{"compound": "amorphous mixed oxide of indium, gallium and zinc in the atomic proportions 3:1:1", "system": "O atom (bonded to 3 In; 2.18 Å from the defect) at interstitial H (charge +1; as a hydroxyl; nearest metals Ga at 2.4 Å, In at 2.6 Å, Ga at 2.6 Å, In at 2.9 Å and In at 2.9 Å)", "method": "LAK on r²SCAN geometries", "remark": "such values missed their lab check; a learned potential made the glass", "quadrupole coupling C_Q of ¹⁷O [MHz]": 3.26}
{"compound": "amorphous Ga-Zn oxide (Ga:Zn = 1:1)", "system": "O atom (bonded to 2 Ga and 2 Zn at 1.83 to 2.47 Å), defect-free, quenched sample 8", "method": "LAK on r²SCAN geometries", "remark": "such values missed their lab check; a learned potential made the glass", "quadrupole coupling C_Q of ¹⁷O [MHz]": 4.65}
{"compound": "amorphous InZnO_x (In/Zn = 2/1)", "system": "O atom (bonded to 3 In and 1 Zn; 3.99 Å from the defect) at interstitial H (charge -1; as H on metal; nearest metals In at 1.9 Å, In at 2.0 Å, In at 2.2 Å, In at 3.0 Å and Zn at 3.3 Å)", "method": "LAK on r²SCAN geometries", "remark": "such values missed their lab check; a learned potential made the glass; usually not the lowest form at this charge; includes a lasting rearrangement of the glass", "quadrupole coupling C_Q of ¹⁷O [MHz]": -3.27}
{"compound": "amorphous InGaO_x (In/Ga = 1/1)", "system": "O atom (bonded to 2 In and 1 Ga at 1.82 to 2.15 Å), defect-free, quenched sample 6", "method": "LAK on r²SCAN geometries", "remark": "such values missed their lab check; a learned potential made the glass", "quadrupole coupling C_Q of ¹⁷O [MHz]": 4.82}